DFT (PBEsol) predicts that YMnFeSi2 (space group I-4m2) has a magnetic moment per atom of 0.55 Bohr magnetons per atom.
MACE-MPA-0 (machine-learned potential) gives Ag2PbSiTe4 (space group I-42m) a bulk modulus of 30 GPa.
hybrid DFT (HSE06) predicts that Au3MgMnSn (space group R3m) (remark: not the ground state) has a computed electronic band gap of 0.00 eV.
hybrid DFT (HSE06) predicts that La2Ag2Al (space group Immm) (remark: without LO-TO splitting) has a highest optical phonon frequency at Γ of 222 cm-1.
DFT (r2SCAN) gives S2TeZn3 (space group P3m1) a hole conductivity effective mass (directional harmonic mean) of 0.294 m₀.
MS1 gives AsZr (space group R3m) a DOS near EF (about ±0.2 eV) of 0.239 states/eV per atom, an average electron speed at the Fermi level of 3.274 10⁵ m/s and an energy per atom referenced to the P63/mmc structure of 31.48 meV atom⁻¹.
r2SCAN+rVV10 predicts that NbRbSe4Tl2 (space group I-42m) (external pressure of 2 GPa) has a computed electronic band gap of 1.84 eV.
B3PW91 gives O5SSc2Sr3 (space group P4/mmm) a computed minimum direct band gap of 5.058 eV.